DFT results

r²SCAN gives Li2GeO3 (Cmc21) a bulk modulus K of 76 GPa. r2SCAN+U predicts that ZnNiSi<sub>2</sub>O<sub>6</sub> (C2/c, No. 15) has a theoretical band-gap energy of 4.16 eV. r²SCAN gives the Ca<sub>9</sub>Ge<sub>3</sub>O<sub>2</sub>(01-12) surface (P-3m1, No. 164) an E<sub>surf</sub> of 0.65 J/m². perturbation theory (r2SCAN) gives Cu2MgSnS4 (P-42m) an optical dielectric constant (AMSET input) of 8.4. r²SCAN gives the Ca<sub>3</sub>GeN<sub>3</sub>(3-2-12) surface (R-3, No. 148) an E<sub>surf</sub> of 0.86 J/m². r2SCAN+DMFT at 600 K, paramagnetic predicts that Ba<sub>2</sub>CuSi<sub>2</sub>O<sub>7</sub> (P-42<sub>1</sub>m, No. 113) (double counting: following, kelvin: 600) has a DMFT gap in the paramagnetic phase of 4.3 eV, a largest dynamically screened local magnetic moment along a single axis in the paramagnetic phase (DMFT) of 0.91 Bohr magnetons and a maximum DMFT instantaneous local moment √⟨m_z²⟩ of 0.96 Bohr magnetons. r²SCAN predicts that Zr<sub>9</sub>Re<sub>4</sub>P (P6<sub>3</sub>/mmc, No. 194) has a magnetic moment per atom of 0.00 μB/atom. r2SCAN, with independent particles predicts that Y<sub>8</sub>As<sub>3</sub>S<sub>4</sub> (C2/m, No. 12) has a k<sub>film</sub>(248 nm) of 1.30 and an optical constant n of the film at a wavelength of 248 nm of 2.23. r²SCAN gives YPt<sub>2</sub>Al<sub>2</sub> (P4/nmm, No. 129) a magnetic moment per atom of 0.00 μB/atom. When TiS2 (P-3m1) is measured, the density is 3.27 g/cm³ (C6) and the cohesive energy is 326.2 kcal/mol (CdI2 type). r2SCAN+rVV10 gives 1T-TiS<sub>2</sub> (P-3m1, No. 164) a density of 3.21 g/cm³, an energy above the convex hull of competing phases of -28 meV per atom and a cohesion energy of 5.20 eV/atom. r²SCAN gives LaTi4N6 (Cmcm) a magnetic moment per atom of 0.00 μB/atom. r²SCAN gives the Ti<sub>4</sub>V<sub>3</sub>(02-27) surface (R-3m, No. 166) an E<sub>vac</sub> − E<sub>F</sub> of 3.55 eV. r²SCAN predicts that the (013) surface of Sr3Rh8B6 (Fmmm) has an E<sub>vac</sub> − E<sub>F</sub> of 3.40 eV. r²SCAN predicts that the TiIrGe(210) surface (Pnma, No. 62) has an E<sub>surf</sub> of 1.74 J/m². r2SCAN+DMFT at 600 K with a fixed double counting predicts that HoMnAl (Imma, No. 74) has a relative change in resistivity for a tenfold reduction in the assumed scattering rate of 9 %, a S²σ (paramagnetic, DMFT, T = 600 K) of 0.0 μW/(cm K²) and a paramagnetic DMFT electronic thermal conductivity at 600 K of 9.8 W/m·K. HSE06 gives SnSiTe3 (P21/c) a theoretical E<sub>g</sub> (direct) of 1.64 eV. r2SCAN+rVV10 predicts that Sc<sub>2</sub>ZrN<sub>3</sub> (Immm, No. 71) has a minimum principal-axis plasma energy ħω_p,min of 5.51 eV, an intermediate-to-maximum principal plasma frequency ratio of 1, a flat-surface absorptance averaged over the solar spectrum of 40 %, a luminous transmittance in daylight (10 nm film) of 94 %, a quasi-static Q<sub>LSPR</sub> (−ε<sub>1</sub>/ε<sub>2</sub>) at 633 nm of 1.32 and a reflectance at 633 nm of 53 %. r²SCAN predicts that wurtz-stannite Ag<sub>2</sub>CdSiS<sub>4</sub> has a volume of 22.2 Å³ per atom. r2SCAN+U gives MnBO3 (C2/c) a density of 4.13 g/cm³ and an energy above the convex hull of competing phases of -2 meV per atom. r²SCAN gives La<sub>2</sub>ZnBi<sub>4</sub> (P-4m2, No. 115) a volume of 31.0 Å³ per atom. PBEsol gives ZrNb<sub>3</sub>C<sub>4</sub> (R-3m, No. 166) a line resistivity at 8 nm linewidth and 300 K (square cross-section) of 39.7 μΩ-cm. r²SCAN gives LiNd<sub>6</sub>O<sub>4</sub>(BO<sub>3</sub>)<sub>3</sub>F<sub>2</sub> (C2/c, No. 15) a bulk modulus K of 129 GPa. a fit to the RPA's screening (on r2SCAN's bands) predicts that GaSnO3 (P-31m) has a reciprocal screening length of 1.29 Å⁻¹. r²SCAN gives ScNi<sub>3</sub>B<sub>2</sub> (Imma, No. 74) a magnetic moment per atom of 0.00 μB/atom.